[GGA-PBEsol] fluorite-type CoSi2 [Fm-3m], +1% equibiaxial strain in (001): resistivity from phonons at 300 K (in the basal plane) = 9.297 μΩ cm, resistivity from phonons at 300 K (along c) = 9.691 μΩ cm, electron-phonon coupling constant λ = 0.388, electrons' mean free path at 300 K = 10.48 nm; vs experiment: unstrained CoSi2 (Fm-3m): resistivity 17.25 μΩ cm, resistivity 15 μΩ cm (single crystal, 298 K, high residual resistivity from defects)
[r²SCAN] CNbRuV [P-6m2]: resistivity from phonons at 300 K (in the basal plane) = 48.81 μΩ cm, resistivity from phonons at 300 K (along c) = 110.8 μΩ cm, electron-phonon coupling constant λ = 1.204, electrons' mean free path at 300 K = 1.887 nm
[GGA-PBEsol] GaPt [P63/mmc], lattice parameters set to PtSn values: resistivity from phonons at 300 K (in the basal plane) = 12.91 μΩ cm, resistivity from phonons at 300 K (along c) = 29.00 μΩ cm, electron-phonon coupling constant λ = 0.510, electrons' mean free path at 300 K = 9.070 nm
[r²SCAN] CN2Ta3Ti3 [P3m1]: resistivity from phonons at 300 K (in the basal plane) = 47.85 μΩ cm, resistivity from phonons at 300 K (along c) = 67.85 μΩ cm, electron-phonon coupling constant λ = 0.291, electrons' mean free path at 300 K = 5.677 nm
[r²SCAN] Ti4In2CO [P-3m1]: resistivity from phonons at 300 K (in the basal plane) = 43.67 μΩ cm, resistivity from phonons at 300 K (along c) = 269.8 μΩ cm, electron-phonon coupling constant λ = 0.657, electrons' mean free path at 300 K = 6.718 nm
[GGA-PBEsol] Pd [Fm-3m], -0.8% uniaxial strain along [111]: resistivity from phonons at 300 K (in the basal plane) = 7.971 μΩ cm, resistivity from phonons at 300 K (along c) = 7.655 μΩ cm, electron-phonon coupling constant λ = 0.333, electrons' mean free path at 300 K = 7.728 nm; vs experiment: unstrained Pd (Fm-3m): resistivity 10.8 μΩ cm (bulk value); unstrained Pd (fcc, Fm-3m): resistivity 10.5 μΩ cm (295 K)
[GGA-PBEsol] BaNi2Si2Sr [P4mm], lattice parameters set to BaCaNi2Si2 values: resistivity from phonons at 300 K (in the basal plane) = 31.34 μΩ cm, resistivity from phonons at 300 K (along c) = 96.08 μΩ cm, electron-phonon coupling constant λ = 0.552, electrons' mean free path at 300 K = 4.164 nm
[r²SCAN] AgAu5Si [P4/mmm]: resistivity from phonons at 300 K (in the basal plane) = 9.385 μΩ cm, resistivity from phonons at 300 K (along c) = 9.283 μΩ cm, electron-phonon coupling constant λ = 0.417, electrons' mean free path at 300 K = 12.02 nm
[r²SCAN] Cu5ZnSe [P4/mmm]: resistivity from phonons at 300 K (in the basal plane) = 15.28 μΩ cm, resistivity from phonons at 300 K (along c) = 10.49 μΩ cm, electron-phonon coupling constant λ = 0.379, electrons' mean free path at 300 K = 10.33 nm
[GGA-PBEsol] WC-type MoP: resistivity from phonons at 300 K (in the basal plane) = 11.42 μΩ cm, resistivity from phonons at 300 K (along c) = 8.330 μΩ cm, electron-phonon coupling constant λ = 0.268, electrons' mean free path at 300 K = 11.23 nm, lowest optical phonon at the zone centre (negative if imaginary) = 411.2 cm⁻¹
[GGA-PBEsol] Sc2TiN3 [P-3m1]: resistivity from phonons at 300 K (in the basal plane) = 16.80 μΩ cm, resistivity from phonons at 300 K (along c) = 32.20 μΩ cm, electron-phonon coupling constant λ = 0.356, electrons' mean free path at 300 K = 7.978 nm
[r²SCAN] AlIrMo3Nb3 [R3] (remark: doubtful): resistivity from phonons at 300 K (in the basal plane) = 251.9 μΩ cm, resistivity from phonons at 300 K (along c) = 229.3 μΩ cm, electron-phonon coupling constant λ = 1.893, electrons' mean free path at 300 K = 0.724 nm
[r²SCAN] InMg2PtSr [I4mm]: resistivity from phonons at 300 K (in the basal plane) = 17.45 μΩ cm, resistivity from phonons at 300 K (along c) = 12.12 μΩ cm, electron-phonon coupling constant λ = 0.393, electrons' mean free path at 300 K = 8.790 nm
[r²SCAN] PtSc3Si2Zn3 [P-62m]: resistivity from phonons at 300 K (in the basal plane) = 48.78 μΩ cm, resistivity from phonons at 300 K (along c) = 35.94 μΩ cm, electron-phonon coupling constant λ = 0.388, electrons' mean free path at 300 K = 6.247 nm
[r²SCAN] BaIn5 [P6/mmm]: resistivity from phonons at 300 K (in the basal plane) = 32.13 μΩ cm, resistivity from phonons at 300 K (along c) = 133.2 μΩ cm, electron-phonon coupling constant λ = 1.163, electrons' mean free path at 300 K = 3.601 nm
[GGA-PBEsol] As2In3N [P3m1], ε = +3% along [0001], all other strain components zero (remark: doubtful): resistivity from phonons at 300 K (in the basal plane) = 67.64 μΩ cm, resistivity from phonons at 300 K (along c) = 162.7 μΩ cm, electron-phonon coupling constant λ = 0.167, electrons' mean free path at 300 K = 11.05 nm
[r²SCAN] NiSi2Zr [P4/nmm]: resistivity from phonons at 300 K (in the basal plane) = 21.66 μΩ cm, resistivity from phonons at 300 K (along c) = 39.76 μΩ cm, electron-phonon coupling constant λ = 0.318, electrons' mean free path at 300 K = 6.255 nm
[r²SCAN] Ti2NbTa3N6 [R3], on the lattice of Ti2NbMo3N6 (remark: doubtful: differences from other cells or methods may come from unequal k-meshes, smearings or other settings): resistivity from phonons at 300 K (in the basal plane) = 20.06 μΩ cm, resistivity from phonons at 300 K (along c) = 43.98 μΩ cm, electron-phonon coupling constant λ = 0.427, electrons' mean free path at 300 K = 5.387 nm
[GGA-PBEsol] Cu2MgSi2Y [P-3m1], lattice parameters set to MgYPt2Si2 values: resistivity from phonons at 300 K (in the basal plane) = 24.86 μΩ cm, resistivity from phonons at 300 K (along c) = 22.96 μΩ cm, electron-phonon coupling constant λ = 0.462, electrons' mean free path at 300 K = 7.192 nm
[r²SCAN] CTa2Zn [R-3m]: resistivity from phonons at 300 K (in the basal plane) = 34.55 μΩ cm, resistivity from phonons at 300 K (along c) = 25.65 μΩ cm, electron-phonon coupling constant λ = 0.264, electrons' mean free path at 300 K = 10.72 nm
[r²SCAN] AuPt [P-3m1]: resistivity from phonons at 300 K (in the basal plane) = 11.78 μΩ cm, resistivity from phonons at 300 K (along c) = 12.57 μΩ cm, electron-phonon coupling constant λ = 0.484, electrons' mean free path at 300 K = 8.410 nm; vs experiment: Au0.5Pt0.5 (alloy): resistivity 43.5 μΩ cm (quenched single-phase solid solution, approximate maximum near 50% Au)
[GGA-PBEsol] AgMgPd2 [P4/mmm], lattice parameters set to MgPd2Zn values: resistivity from phonons at 300 K (in the basal plane) = 2.773 μΩ cm, resistivity from phonons at 300 K (along c) = 2.890 μΩ cm, electron-phonon coupling constant λ = 0.111, electrons' mean free path at 300 K = 41.48 nm
[r²SCAN] AlNTiV [P-6m2]: resistivity from phonons at 300 K (in the basal plane) = 33.96 μΩ cm, resistivity from phonons at 300 K (along c) = 116.8 μΩ cm, electron-phonon coupling constant λ = 0.595, electrons' mean free path at 300 K = 3.389 nm
[r²SCAN] AuCu2Sn [I-4m2]: resistivity from phonons at 300 K (in the basal plane) = 11.44 μΩ cm, resistivity from phonons at 300 K (along c) = 13.81 μΩ cm, electron-phonon coupling constant λ = 0.461, electrons' mean free path at 300 K = 9.342 nm
[r²SCAN] Nb2TaW2 [I4/mmm]: resistivity from phonons at 300 K (in the basal plane) = 9.388 μΩ cm, resistivity from phonons at 300 K (along c) = 13.87 μΩ cm, electron-phonon coupling constant λ = 0.599, electrons' mean free path at 300 K = 7.166 nm
[r²SCAN] Cu3Mg4Zn [P4/mmm]: resistivity from phonons at 300 K (in the basal plane) = 5.408 μΩ cm, resistivity from phonons at 300 K (along c) = 5.569 μΩ cm, electron-phonon coupling constant λ = 0.318, electrons' mean free path at 300 K = 17.97 nm
[r²SCAN] Cu5InP [P4/mmm]: resistivity from phonons at 300 K (in the basal plane) = 9.537 μΩ cm, resistivity from phonons at 300 K (along c) = 11.58 μΩ cm, electron-phonon coupling constant λ = 0.311, electrons' mean free path at 300 K = 12.67 nm
[r²SCAN] Cu3Ge [I4/mmm]: resistivity from phonons at 300 K (in the basal plane) = 6.719 μΩ cm, resistivity from phonons at 300 K (along c) = 9.151 μΩ cm, electron-phonon coupling constant λ = 0.323, electrons' mean free path at 300 K = 13.16 nm
[r²SCAN] Au3Ir [I4/mmm], lattice parameters set to IrPt3 values: resistivity from phonons at 300 K (in the basal plane) = 9.945 μΩ cm, resistivity from phonons at 300 K (along c) = 13.36 μΩ cm, electron-phonon coupling constant λ = 0.244, electrons' mean free path at 300 K = 10.77 nm
[GGA-PBEsol] CHfSeZr [R3m], lattice parameters set to HfZrCS values (remark: doubtful): resistivity from phonons at 300 K (in the basal plane) = 20.65 μΩ cm, resistivity from phonons at 300 K (along c) = 41.93 μΩ cm, electron-phonon coupling constant λ = 0.069, electrons' mean free path at 300 K = 37.52 nm
[r²SCAN] LaMgSn [I4/mmm]: resistivity from phonons at 300 K (in the basal plane) = 66.67 μΩ cm, resistivity from phonons at 300 K (along c) = 89.28 μΩ cm, electron-phonon coupling constant λ = 0.310, electrons' mean free path at 300 K = 5.108 nm
[r²SCAN] GeLa3Te2 [P-3m1]: resistivity from phonons at 300 K (in the basal plane) = 37.82 μΩ cm, resistivity from phonons at 300 K (along c) = 33.48 μΩ cm, electron-phonon coupling constant λ = 0.271, electrons' mean free path at 300 K = 7.702 nm